Calculated properties

barium molybdate(VI) (BaMoO₄) [P2₁/m] / DFT-r2SCAN / shortest Mo nearest-neighbor distance 1.761 Å